Computed values

Crystal  Symmetry  Case  Method  Remark  Result
bare NiSi(010), in the setting Pnma, whose b is the shortest axis  -  surface Ni atom (bonded to 4 Si, and to I of the adsorbate; 0.2 Å above the adsorbate-free surface's top heavy atom; one of 2 alike) beside reacted HfI4 (split into HfI2 (on Ni and Si), I (on Ni) and I (on Si)), coverage 0.89 per nm²  r2SCAN on r2SCAN+rVV10 geometries  the thin slab distorts; the surface is metastable, as it has a lower form; other products may be lower  Q_Bader of Ni (ground state) -0.43 e; net Bader charge of the core-ionized nickel atom, core-hole charge included -0.04 e
amorphous oxide of In and Ga in the atomic ratio 3:1  -  In atom (bonded to 5 O; 3.48 Å from the defect) at interstitial H (charge -1; as H on metal; nearest metals In at 1.8 Å, In at 2.1 Å, In at 2.8 Å, In at 2.9 Å and In at 3.5 Å)  DFT (r2SCAN)  not checked against measurements; a learned potential made the glass; usually not the lowest form at this charge; without the cell's charged background, about 0.2 eV higher per unit of positive charge; with the core hole its sign may differ  initial-state In 1s binding energy relative to the average for indium in the defect-free film -0.04 eV; initial-state contribution to the In 1s binding energy shift, referenced to the same atom with no defect present 0.04 eV
amorphous indium gallium zinc oxide with an atomic ratio of In:Ga:Zn = 1:3:6  -  Zn atom (bonded to 4 O; 2.39 Å from the defect) at interstitial H (charge +1; as a hydroxyl; nearest metals Zn at 2.4 Å, Zn at 2.4 Å, Zn at 2.6 Å, Ga at 2.8 Å and Zn at 2.8 Å)  DFT (r2SCAN)  not checked against measurements; a learned potential made the glass; includes a lasting rearrangement of the glass; without the cell's charged background, about 0.2 eV higher per unit of positive charge; with the core hole its sign may differ  initial-state Zn 1s binding energy relative to the average for zinc in the defect-free film -0.06 eV; initial-state contribution to the Zn 1s binding energy shift, referenced to the same atom with no defect present 0.29 eV
zinc-blende SiGe  F-43m  Fe on Si's site, an ordered alloy, charge 0, spin 2, about C3v symmetry, nucleus: Si with 4 Ge at 2.39 to 2.40 Å, 7.86 Å from the atom with the most spin, mean of 6 alike  hybrid DFT (HSE06)  -  local spin population from Voronoi analysis 0.008 electrons; integrated s spin density inside the atomic PAW sphere 0.001 electrons; site-projected net spin of p character (PAW sphere) 0.003 electrons
rhombohedral YOF  R-3m  Fe on Y's site  DD-RSH-CAM  less sure for a partly filled d or f shell; a charge may not be stable; the host's gap may be too wide; this method missed its lab check  (+1/0) level relative to the valence band maximum 1.83 eV; (+1/0) level's depth below the conduction band minimum 6.69 eV
zincblende GaP  F-43m  Pt_{Ga}  r2SCAN with HSE06 band edges  spin-orbit coupling matters here, and is left out; less sure for a partly filled d or f shell  (+1/0) level relative to the valence band maximum 0.56 eV; (+1/0) level's depth below the conduction band minimum 1.70 eV; (0/-1) level relative to the valence band maximum 0.91 eV; (0/-1) level's depth below the conduction band minimum 1.35 eV; (-1/-2) level relative to the valence band maximum 1.61 eV; (-1/-2) level's depth below the conduction band minimum 0.65 eV
reactant complex of the gas-phase protolysis Sc(acac)3 + HCl → Sc(acac)2Cl + Hacac  -  singlet; Hacac: acetylacetone (enol), acac: acetylacetonate  ωB97X-D3(BJ)  -  H–O distance (bond formed in the reaction) 1.77 Å; MBO(H–O) for the bond formed during the reaction 0.06
sapphire (Al2O3)  -  Zr_{Al}–Zr_{Al} center, charge -1, spin 1/2, about Ci symmetry, nucleus: Al with 6 O at 1.82 to 1.99 Å, 3.24 Å from the atom with the most spin, mean of 2 alike  PBEsol on HSE06 geometries  -  e²qQ/h of ²⁷Al -4.10 MHz; local spin population from Voronoi analysis 0.006 electrons
amorphous In2O3  -  In atom (bonded to 6 O; 3.50 Å from the defect) at an O vacancy (charge 0; the missing O was bonded to 4 In; nearest metals In at 2.0 Å, In at 2.1 Å, In at 2.3 Å, In at 2.8 Å and In at 3.4 Å)  DFT (r2SCAN)  such values missed their lab check, which had only other elements; a learned potential made the glass; the structure isn't a minimum in HSE06; it may ionize in a larger cell  ¹¹⁵In quadrupolar coupling constant C_Q 122 MHz; quadrupolar asymmetry 0.29
zincblende BAs  -  Co_{i}, defect charge +1, spin moment 2 μB, concentration 1·10²⁰ cm⁻³, neglecting scattering by free electrons and holes  r2SCAN + T-matrix and Boltzmann transport  this method missed its lab check on dopants that give free carriers; leaves out scattering by the defect's spin or reorientation  ⟨τph-def⁻¹⟩ at 1.5 THz (IFC perturbation only) 0.061 ns⁻¹; ⟨τph-def⁻¹⟩ at 2 THz (IFC perturbation only) 0.22 ns⁻¹; ⟨τph-def⁻¹⟩ at 3 THz (IFC perturbation only) 1.7 ns⁻¹; ⟨τph-def⁻¹⟩ at 4 THz (IFC perturbation only) 17 ns⁻¹; ⟨τph-def⁻¹⟩ at 6 THz (IFC perturbation only) 74 ns⁻¹; ⟨τph-def⁻¹⟩ at 8 THz (IFC perturbation only) 68 ns⁻¹
amorphous oxide of In and Ga in the atomic ratio 1:5  -  O atom (bonded to 3 Ga; 2.79 Å from the defect) at interstitial H (charge -1; as a hydroxyl; nearest metals Ga at 2.6 Å, Ga at 2.6 Å, Ga at 2.7 Å, Ga at 2.8 Å and Ga at 3.0 Å)  DFT (r2SCAN)  such values missed their lab check; a learned potential made the glass; metals trap two of the electrons, and in HSE06 such forms are almost never as stable as charge +1; includes a lasting rearrangement of the glass  C_Q(¹⁷O) 6.04 MHz; quadrupolar asymmetry 0.62
CoSi2  Fm-3m  vacancy-mediated migration of Be, Si-site substitutional–vacancy pair, vacancy also on the Si site  RPBE on r2SCAN geometries  the same calculation in r2SCAN missed its lab check; an upper bound  activation energy of diffusion at a fixed vacancy concentration 1.40 eV
V(C5H7O2)3(cr)  -  molecular crystal, space group P21/c  rev-vdW-DF2  -  ρ 1.424 g cm⁻³; lattice parameter along the unique axis 13.332 Å
amorphous oxide of Ga and Zn in the atomic ratio 2:1  -  Ga atom (bonded to 4 O; 3.42 Å from the defect) at an O vacancy holding one H (charge +1; as H on metal; the missing O was bonded to 2 Ga and 1 Zn; nearest metals Ga at 2.1 Å, Zn at 2.4 Å, Ga at 2.5 Å, Ga at 2.6 Å and Zn at 3.2 Å)  LAK on r2SCAN geometries  such values missed their lab check; a learned potential made the glass  ⁷¹Ga quadrupole coupling C_Q (eQV_zz/h) 20.9 MHz
a-MgAl2O4  -  one N2 molecule  r2SCAN on r2SCAN+rVV10 geometries  not checked against measurements; a learned potential made the glass; in some cells a lower path may be missing, or the gas is partly an ion, which semilocal DFT favours, or what the saddle joins is unconfirmed, or the top is approximate, as no saddle converged  median Ea for diffusion (highest transition state on the easiest route through the glass vs. the most stable site, n = 5 cells) 2.90 eV
diamond-cubic Ge  -  Bi_{Ge}–P_{Ge} center, at the measured lattice, charge 0, atom: Ge with 1 P at 2.36 Å and 3 Ge at 2.45 to 2.47 Å, 2.4 Å from the defect  DFT (r2SCAN)  -  QTAIM atomic charge of Ge in the ground state 0.15 e; shift in the QTAIM atomic charge of Ge from its value in the defect-free crystal 0.15 e